[PBEsol] LaAlOSe2 (space group P4/nmm): average volume per atom = 20.5 A^3/atom